Calculated properties

| crystal | space group | case | theory | remark | result |
|---|---|---|---|---|---|
| Hf3ZrO8 | P-1 | Nb on Zr's site | r2SCAN with HSE06 band edges | - | PL band width W(300 K) for hole capture by the 0 state 0.60 eV |
| rhombohedral yttrium oxide fluoride | R-3m | O vacancy | DD-RSH-CAM | further charges may be stable | PL band width W(300 K) for hole capture by the +1 state 0.82 eV |
| Ba2InGaO5 | Imma | Ba vacancy | r2SCAN with HSE06 band edges | further charges may be stable | free-to-bound emission linewidth at room temperature (electron capture in charge state -1) 0.56 eV |
| calcium dioxide (CaO2) | C2/c | O vacancy | r2SCAN with HSE06 band edges | - | free-to-bound emission linewidth at room temperature (electron capture in charge state -1) 0.78 eV |